DFT results

PBE gives LaBi3O6 [P31c] a formation energy of -1.6 eV atom⁻¹.

r2SCAN predicts that SrAlSn [P3m1] has a formation energy of -0.5 eV atom⁻¹.

r2SCAN gives MgH2 [P4/nmm] a formation energy of -0.2 eV atom⁻¹. As measured, MgH2 (rutile, P42/mnm) has a formation enthalpy of -75.3 kJ/mol, or -0.26 eV/atom.

HSE06 gives Cs2NaTlW2O8 [P3m1] a formation energy of -2.0 eV atom⁻¹.

r2SCAN predicts that ScCoH4 [Cmcm] has a formation energy of -0.4 eV atom⁻¹.

r2SCAN predicts that AlSbO4 [Pnc2] has a formation energy of -2.3 eV atom⁻¹.

r2SCAN gives HfZrIr [Fmmm] a formation energy of -0.7 eV atom⁻¹.

r2SCAN gives Sc2Pt2Al [P4/mbm] a formation energy of -1.1 eV atom⁻¹.